Computed values

According to PBE+D3(BJ), Cs substituting for K (20-fold site) in K3NaS2O8 (space group P-3m1) (1 in 9) (remark: doubtful: it includes the strain energy of another functional's geometry) has a ΔE_sub of 0.55 eV.
At the PET-OMat-S (machine-learned potential) level, Se substituting for Sb in tetragonal ordered Ga₀.₅Al₀.₅Sb (space group P4̄m2, no. 115) (1 in 16) shows a ΔE_sub of -0.52 eV.
At the r2SCAN level, Si substituting for N (next to 3 Al and 1 In) in InAlN2 (space group Cm) (under +1% of biaxial strain in the (10-10) plane (on the ordered crystal's own axes), 1 in 16) (remark: doubtful: it includes the strain energy of another functional's geometry) shows a ΔE_sub of 4.75 eV.
At the PET-OMAD-S (machine-learned potential) level, Br substituting for S in tetragonal lead sulfide (PbS₂) (space group I4/mcm, no. 140) (1 in 16) shows a ΔE_sub of 0.23 eV.
At the TPSS level, Nb substituting for Hf in anatase HfO₂ (under -0.5% of biaxial strain in the (001) plane, 1 in 10) (remark: doubtful: it includes the strain energy of another functional's geometry) shows a ΔE_sub of 3.78 eV.
At the MACE-MPA-0 (machine-learned potential) level, Se substituting for I in Sr2H3I (space group P-3m1) (1 in 4) shows a ΔE_sub of -0.08 eV.
At the PET-OMat-S (machine-learned potential) level, N substituting for P (next to 4 In) in In3Al3P2Sb4 (space group P3m1) (1 in 6) shows a ΔE_sub of 1.57 eV.
According to LDA, Br substituting for Se (site 3 of 3) in trigonal TiMo₃Se₃Te₅ (space group P3m1, no. 156) (1 in 9) has a ΔE_sub of 0.40 eV.
According to PBEsol, Cl substituting for C (site 2 of 2) in hexagonal Nb₆AlSiC₄ (space group P6̄m2, no. 187) (1 in 16) has a ΔE_sub of 2.82 eV.
At the PET-OMat-S (machine-learned potential) level, Cd substituting for In (10-fold site) in tetragonal indium telluride (InTe) (space group I4/mcm, no. 140) (1 in 16) shows a ΔE_sub of 0.72 eV.
According to SevenNet-0+D3(BJ) (machine-learned potential), Cl substituting for Se (site 1 of 3) in W3MoS5Se3 (space group P3m1) (1 in 9) has a ΔE_sub of 0.00 eV.
At the PBE+D3(BJ) level, C substituting for N (site 2 of 2) in beta-Si₃N₄ (1 in 24) (remark: doubtful: it includes the strain energy of another functional's geometry) shows a ΔE_sub of 3.52 eV.
At the LDA level, Te substituting for As (site 4 of 4) in rhombohedral ordered In₀.₇₅Ga₀.₂₅As (space group R3m, no. 160) (1 in 16) (remark: doubtful: it includes the strain energy of another functional's geometry) shows a ΔE_sub of 0.32 eV.
At the SevenNet-l3i5 (machine-learned potential) level, O substituting for C (next to 6 Ta) in Ta2TiC3 (space group C2/m) (under -0.75% of biaxial strain in the (11-20) plane ({110} on the underlying cubic axes), 1 in 12) shows a ΔE_sub of -1.17 eV.
According to PBE, Pb substituting for Cu in orthorhombic potassium yttrium copper sulfide (KY₂CuS₄) (space group Cmcm, no. 63) (1 in 4) (remark: doubtful: it includes the strain energy of another functional's geometry) has a ΔE_sub of 3.08 eV.
At the PET-OMat-S (machine-learned potential) level, B substituting for C in 3C-SiC (space group F4̄3m, no. 216) (1 in 27) shows a ΔE_sub of 2.08 eV.
At the PBEsol level, Si substituting for As in lautite (CuAsS) (1 in 8) shows a ΔE_sub of -0.30 eV.
At the SevenNet-0 (machine-learned potential) level, P substituting for Se (site 3 of 4) in NbW2MoSe8 (space group P-6m2) (1 in 24) (remark: doubtful: it includes the strain energy of another functional's geometry) shows a ΔE_sub of 0.52 eV.
At the SevenNet-0 (machine-learned potential) level, Fe substituting for W in trigonal niobium tungsten carbide (NbWC) (space group P3m1, no. 156) (1 in 9) shows a ΔE_sub of 1.01 eV.
At the PBE level, substitutional As in Si-III (1 in 32) shows a ΔE_sub of 0.30 eV.
At the LDA level, Sr substituting for La in tetragonal lanthanum palladium antimonide (LaPd₂Sb₂) (space group P4/nmm, no. 129) (1 in 6) shows a ΔE_sub of 0.51 eV.
According to PET-OMat-S (machine-learned potential), Ni substituting for Cu in tetragonal copper gallium iodide (CuGaI₄) (space group I4̄, no. 82) (1 in 5) has a ΔE_sub of 0.85 eV.
According to LDA, S substituting for N in Zr2N (space group P42/mnm) (1 in 8) (remark: doubtful: it includes the strain energy of another functional's geometry) has a ΔE_sub of 1.48 eV.
At the r2SCAN level, Ga substituting for Al (11-fold site) in Pt2Al3 (space group P-3m1) (under -0.8% of biaxial strain in the (0001) plane, 1 in 27) (remark: doubtful: it includes the strain energy of another functional's geometry) shows a ΔE_sub of 0.71 eV.